Simulation summary

With ωB97X-D3(BJ), we obtain for the reactant complex of the gas-phase protolysis Nb(CH3O)Cl4 + CH3OH → Nb(CH3O)2Cl3 + HCl (singlet) a distance between the Nb and Cl atoms whose bond is broken in the reaction of 2.36 Å, a Mayer bond index of the Nb-Cl bond that the reaction cleaves of 0.97, a distance between the H and O atoms whose bond is broken in the reaction of 0.97 Å, a Mayer bond index of the H-O bond that the reaction cleaves of 0.92, a r_Nb–O (bond formed during the reaction) of 2.27 Å and a Mayer bond order of the Nb–O bond formed in the reaction of 0.34.